First-principles data

When an isolated neutral Li–Co atom pair (lowest electronic state found, relative to the separate atoms) is calculated with scalar-relativistic CCSD(T) (remark: not checked against measurements), the interaction potential at an internuclear distance of 0.07 Å is 10047.1 eV, the interaction potential at an internuclear distance of 0.1 Å is 5903.7 eV, the interaction potential at an internuclear distance of 0.125 Å is 4138.7 eV, the interaction potential at an internuclear distance of 0.15 Å is 3041.3 eV, the interaction potential at an internuclear distance of 0.2 Å is 1771.7 eV and the interaction potential at an internuclear distance of 0.25 Å is 1093.7 eV.
We ran scalar-relativistic MP2 on an isolated neutral Fe–Nb atom pair (lowest electronic state found, relative to the separate atoms) (remark: not checked against measurements; far from CCSD(T), as second order isn't enough) and found that its interaction potential at an internuclear distance of 1.2 Å is 23.50 eV, its interaction potential at an internuclear distance of 1.4 Å is -1.771 eV and its interaction potential at an internuclear distance of 1.8 Å is -5.012 eV.
When an isolated neutral B–I atom pair (lowest electronic state found, relative to the separate atoms) is calculated with scalar-relativistic ωB97M-V (remark: not checked against measurements), the interaction potential at an internuclear distance of 1.8 Å is -2.548 eV and the interaction potential at an internuclear distance of 2 Å is -3.535 eV.
We ran scalar-relativistic r²SCAN on an isolated neutral Sc–Pb atom pair (lowest electronic state found, relative to the separate atoms) (remark: not checked against measurements; lacks spin-orbit coupling, which matters here) and found that its interaction potential at an internuclear distance of 1.6 Å is 18.18 eV, its interaction potential at an internuclear distance of 1.8 Å is 7.456 eV, its interaction potential at an internuclear distance of 2 Å is 2.396 eV, its interaction potential at an internuclear distance of 2.2 Å is 0.116 eV, its interaction potential at an internuclear distance of 2.4 Å is -1.112 eV and its interaction potential at an internuclear distance of 2.6 Å is -1.642 eV.